First-principles data

## the product complex of the gas-phase ligand exchange SiCl4 + AlI3 → SiCl3I + AlClI2, singlet
ωB97M-V//ωB97X-D3(BJ) results
remark: not checked against measurements
relative enthalpy ΔH at 298 K (isolated reactants taken as zero): -19.9 kJ mol⁻¹

## amorphous Si3N4 with 4.3 NH2 and 4.3 NH per nm², reaction [C5H7O2]* + HfI4 → I* + [C5H7O2]HfI3 at a full inhibitor layer of acetylacetone (enol) (bound by Hacac + NH2* → C5H7O2* + NH3; 3.4 per nm²), less one molecule per cell,, 1.16 nm² cell, gas at 10 Pa
transition-state theory on r²SCAN+rVV10 results
remark: not checked against measurements; its edge-sharing tetrahedra may be unusually reactive; one patch of a glass that a learned potential made; the slab has a lower form; with estimated vibrations
Arrhenius parameter Ea for the rate constant from the adsorbed state at 250 °C: 2.17 eV
log10 of the attempt frequency for reaction from the adsorbed state in s⁻¹ at 250 °C: 13.1
log10 k_fwd (k_fwd in s⁻¹, adsorbed reactant) at 250 °C: -7.8
decadic logarithm of the reverse reaction rate constant, k in s⁻¹, at 250 °C: -4.7
activation energy from the local Arrhenius slope for gaseous product desorption at 250 °C: 0.78 eV
base-10 logarithm of the Arrhenius A factor for release of the gaseous product from the surface, in s⁻¹, at 250 °C: 19.6

## one N atom replacing one O atom in amorphous Ga-Zn oxide (Ga:Zn atomic ratio 1:1), at an O site originally bonded to Ga at 1.88 Å, Ga at 1.88 Å, Ga at 1.97 Å
DD-PBE0 results
remark: a learned potential made the glass; not checked against measurements, and a related check on crystals missed; one site in one model
O vacancy filling energy relative to ½N2 (q = 0 empty, q = -1 filled, EF at the CBM, negative if exothermic): -1.90 eV
O vacancy filling energy relative to ½N2 (q = +2 empty, q = -1 filled, EF at the CBM, negative if exothermic): -3.91 eV

## the reaction Al(CH2CHCH2)(N(CH3)2)* → Al(N(CH3)2)* + CH2CHCH2* on Al/Rh-terminated RhAl(110)
rev-vdW-DF2 results
remark: this method missed its lab check
activation barrier relative to the adsorbed reactant: 0.67 eV

## clean Mo(110), reaction SiH3(NiPr2) → SiH3* + NiPr2* (SiH3(NiPr2) = (diisopropylamino)silane) at a full inhibitor layer of butanethiol (bound by BuSH → C4H9S* + ½ H2; 5.9 per nm²), 1.54 nm² cell, gas at 10 Pa
transition-state theory on r²SCAN+rVV10 results
remark: not checked against measurements; a structure isn't fully relaxed; from a constrained structure, not a true saddle; the inhibitors move aside, over an unknown barrier; with estimated vibrations
log10 of the attempt frequency for reaction from the adsorbed state in s⁻¹ at 250 °C: 12.0
log10 k_fwd (k_fwd in s⁻¹, adsorbed reactant) at 250 °C: -45.1

## Gd-doped rocksalt Ga0.75Sc0.25N with 12.5% of the cation sites substituted, stress-free, one quasi-random Ga30Sc12Gd6N48 cell
DFT-LDA results
remark: the same calculation in r2SCAN+rVV10 missed its lab check
energy relative to the wurtzite-type (B4) structure: 333.4 meV per formula unit

## thin melt-and-quench SiO2 overlayer on the (110) surface of CsCl-type OsAl, layer of 38 atoms per nm², mean of 2 samples, 102 Å² surface cell
LAK + Boltzmann transport results
remark: the same calculation in r2SCAN missed its lab check on pure metals; a learned potential made the layer; the bare face reconstructs in this cell
surface diffuseness 1 − p (0 = fully specular): 0.774
Δρ·d per surface, thick-film limit, averaged over current directions: 8.57 μΩ cm nm
dρ/d(1/t) per surface in the thick-film limit, J ∥ [001]: 4.98 μΩ cm nm
dρ/d(1/t) per surface in the thick-film limit, J ∥ [1-10]: 12.16 μΩ cm nm

## the gas-phase dissociative ionization e⁻ + WCp → W + Cp⁺ + 2 e⁻
PBE0-D3(BJ)//ωB97X-D3(BJ) results
remark: not checked against measurements; a ground state's spin is unsure; a structure keeps a stray imaginary mode
thermodynamic energy threshold E_thr at 0 K: 11.56 eV

## Si(111) terminated with one Cl per outermost Si atom, etch step (*Si)3SiCl + H2O(g) + H2O(g) → (*Si)3Si(OH) + HCl(g) + H2O(g) (H2O replacing Cl, with a second H2O as the proton's relay), 1.15 nm² cell
rev-vdW-DF2//r²SCAN+rVV10 results
remark: r2SCAN+rVV10 missed its lab check on barriers
E(TS) − E(adsorbed state): 0.87 eV
transition-state energy relative to the separated reactants: 0.43 eV
reverse barrier from the adsorbed products: 0.93 eV
overall energy barrier, desorption included (largest energy rise from any state to any later state): 0.88 eV

## the reaction Ti(NH3)I2* → TiI2* + NH3* on N/Ti-terminated TiN(100)
harmonic transition-state theory on rev-vdW-DF2 results
remark: this method missed its lab check on barriers
log10 kf(200 °C) in s⁻¹: 10.6
log10 kf(300 °C) in s⁻¹: 10.9
log10 kf(400 °C) in s⁻¹: 11.1
log10 of the reverse reaction rate per site in s⁻¹ at unit coverages and 300 °C: 11.3

## β-gallium oxide (space group C2/m), W on the Ga site, octahedral Ga site, charge +3, no free-carrier scattering, 1e20 defects/cm³
r²SCAN + T-matrix and Boltzmann transport results
remark: this method missed its lab check on dopants that give free carriers; the defect's scattering is probably a little low; the change in the bonds probably reaches beyond the atoms calculated; the longest shear waves are probably too slow
mean phonon-defect scattering rate τ⁻¹ at a frequency of 1 THz: 16 ns⁻¹

## gas-phase dissociative electron attachment e⁻ + FeCp(NH2) → Fe(NH2) + Cp⁻
B2GP-PLYP-D3(BJ)//ωB97X-D3(BJ) results
remark: not checked against measurements; a ground state's spin is unsure
thermodynamic energy threshold E_thr at 0 K: 1.87 eV

## sapphire (alumina), C on the Al site, charge +3, C1 but nearly C3 symmetry, local vibrational mode: the highest of 3
r2SCAN meta-GGA results
remark: its lab check passed, but had no case like this
harmonic vibrational frequency: 1402 cm^-1
ω_harm (¹²C → ¹³C at the defect's C): 1361 cm^-1

## 4H-SiC (space group P63mc), Cr on C's site, 4H polytype, quasi-cubic (k) C site, charge +1, 3 unpaired electrons, Cr relaxed off the site, like an interstitial beside a vacancy, no free-carrier scattering, 1e20 defects/cm³, averaged over directions
HSE06 (partly with r²SCAN force constants) + T-matrix and Boltzmann transport results
remark: the same calculation in r2SCAN missed its lab check on dopants that give free carriers; the defect's scattering is probably a little low; leaves out scattering by the defect's spin or reorientation; from a small supercell, whose images affect the defect strongly
lattice thermal conductivity κL at 300 K including only the force-constant perturbation of the defect: 185 W/mK

## clean Ru(0001), CF3COOH adsorbed, 1.01 nm² cell
optB88-vdW//r²SCAN+rVV10 results
remark: not checked against measurements
adsorption energy for molecular (undissociated) adsorption, negative if favorable: -1.12 eV

## hydroxylated α-cristobalite SiO2(101) (single silanols, 4.9 OH/nm²), C atom (in C8H12Ir; bonded to H, 2 C and Ir; one of 4 alike) of the adsorbed product of the step O-H* + Ir(EtCp)(cod) → O-Ir(cod)* + EtCpH (cod = 1,5-cyclooctadiene), coverage 0.61 per nm²
PBEsol ΔSCF on r²SCAN+rVV10 geometries results
remark: its lab check passed, but had no case like this; the product may have lower forms
C 1s XPS peak position on a binding-energy scale zeroed at the adsorbate-free surface's vacuum level and calibrated with one measured line: 290.04 eV